Computed values

[r2SCAN] Ag7F2S2 [C2/m, no. 12]: optical reflectivity R at 450 nm = 30 %, optical reflectivity R at 550 nm = 28 %, optical reflectivity R at 633 nm = 23 %, optical reflectivity R at 650 nm = 23 %
[r2SCAN] AlCuPdTi [F-43m, no. 216]: optical reflectivity R at 450 nm = 42 %, optical reflectivity R at 550 nm = 41 %, optical reflectivity R at 633 nm = 48 %, optical reflectivity R at 650 nm = 48 %
[r2SCAN] GeRu [Pnma, no. 62]: optical reflectivity R at 450 nm = 49 %, optical reflectivity R at 550 nm = 48 %, optical reflectivity R at 633 nm = 48 %, optical reflectivity R at 650 nm = 49 %
[r2SCAN] Ge2Ir [C2/m, no. 12]: optical reflectivity R at 450 nm = 49 %, optical reflectivity R at 550 nm = 46 %, optical reflectivity R at 633 nm = 46 %, optical reflectivity R at 650 nm = 45 %
[r2SCAN] GeOSc [P4/nmm, no. 129]: optical reflectivity R at 450 nm = 60 %, optical reflectivity R at 550 nm = 59 %, optical reflectivity R at 633 nm = 56 %, optical reflectivity R at 650 nm = 54 %
[r2SCAN] InMg4Pd2 [P63/mmc, no. 194]: optical reflectivity R at 450 nm = 70 %, optical reflectivity R at 550 nm = 76 %, optical reflectivity R at 633 nm = 76 %, optical reflectivity R at 650 nm = 77 %
[r2SCAN] Pd14ScZr [P4/mmm, no. 123]: optical reflectivity R at 450 nm = 58 %, optical reflectivity R at 550 nm = 59 %, optical reflectivity R at 633 nm = 54 %, optical reflectivity R at 650 nm = 53 %
[r2SCAN] AsCu4Ge3La2 [P4mm, no. 99]: optical reflectivity R at 450 nm = 52 %, optical reflectivity R at 550 nm = 50 %, optical reflectivity R at 633 nm = 48 %, optical reflectivity R at 650 nm = 47 %
[r2SCAN] Ca2AgSi [Fm-3m]: optical reflectivity R at 450 nm = 53 %, optical reflectivity R at 550 nm = 48 %, optical reflectivity R at 633 nm = 50 %, optical reflectivity R at 650 nm = 51 %
[r2SCAN] ordered Ni3Sb0.5As0.5 [P4/mmm, no. 123]: optical reflectivity R at 450 nm = 48 %, optical reflectivity R at 550 nm = 60 %, optical reflectivity R at 633 nm = 66 %, optical reflectivity R at 650 nm = 66 %
[r2SCAN] MgRh2 [P63/mmc, no. 194]: optical reflectivity R at 450 nm = 63 %, optical reflectivity R at 550 nm = 58 %, optical reflectivity R at 633 nm = 62 %, optical reflectivity R at 650 nm = 63 %
[r²SCAN+rVV10] Co3PtSe8 [C2/m]: optical reflectivity R at 450 nm = 52 %, optical reflectivity R at 550 nm = 48 %, optical reflectivity R at 633 nm = 45 %, optical reflectivity R at 650 nm = 45 %
[r2SCAN] COS2Sc4 [P2/m, no. 10]: optical reflectivity R at 450 nm = 27 %, optical reflectivity R at 550 nm = 20 %, optical reflectivity R at 633 nm = 19 %, optical reflectivity R at 650 nm = 21 %
[r2SCAN] Ta2Nb5Ga [I4/mmm]: optical reflectivity R at 450 nm = 51 %, optical reflectivity R at 550 nm = 60 %, optical reflectivity R at 633 nm = 68 %, optical reflectivity R at 650 nm = 68 %
[r2SCAN] IrNiZnZr [I-4m2, no. 119]: optical reflectivity R at 450 nm = 48 %, optical reflectivity R at 550 nm = 52 %, optical reflectivity R at 633 nm = 55 %, optical reflectivity R at 650 nm = 56 %
[r²SCAN+rVV10] LaSe2 [P4/nmm]: optical reflectivity R at 450 nm = 21 %, optical reflectivity R at 550 nm = 16 %, optical reflectivity R at 633 nm = 41 %, optical reflectivity R at 650 nm = 47 %
[r2SCAN] Hf2Ni3Sc [P4/mmm, no. 123]: optical reflectivity R at 450 nm = 41 %, optical reflectivity R at 550 nm = 41 %, optical reflectivity R at 633 nm = 37 %, optical reflectivity R at 650 nm = 38 %
[r2SCAN] CaAgIn6 [Cmmm]: optical reflectivity R at 450 nm = 83 %, optical reflectivity R at 550 nm = 84 %, optical reflectivity R at 633 nm = 84 %, optical reflectivity R at 650 nm = 84 %
[r2SCAN] CaPt6CuB2 [P6/mmm]: optical reflectivity R at 450 nm = 57 %, optical reflectivity R at 550 nm = 61 %, optical reflectivity R at 633 nm = 62 %, optical reflectivity R at 650 nm = 63 %
[r2SCAN] Pr2Ni2In [P4/mbm]: optical reflectivity R at 450 nm = 55 %, optical reflectivity R at 550 nm = 59 %, optical reflectivity R at 633 nm = 56 %, optical reflectivity R at 650 nm = 56 %
[r2SCAN] europium hexaboride [Pm-3m, no. 221]: optical reflectivity R at 450 nm = 31 %, optical reflectivity R at 550 nm = 24 %, optical reflectivity R at 633 nm = 21 %, optical reflectivity R at 650 nm = 20 %
[r2SCAN] C2Sc3Sn2Zr [P3m1, no. 156]: optical reflectivity R at 450 nm = 45 %, optical reflectivity R at 550 nm = 53 %, optical reflectivity R at 633 nm = 54 %, optical reflectivity R at 650 nm = 54 %
[r2SCAN] PtCuAu [I4mm]: optical reflectivity R at 450 nm = 54 %, optical reflectivity R at 550 nm = 64 %, optical reflectivity R at 633 nm = 66 %, optical reflectivity R at 650 nm = 66 %
[r2SCAN] GeNiPt2 [Fmmm, no. 69]: optical reflectivity R at 450 nm = 58 %, optical reflectivity R at 550 nm = 60 %, optical reflectivity R at 633 nm = 60 %, optical reflectivity R at 650 nm = 61 %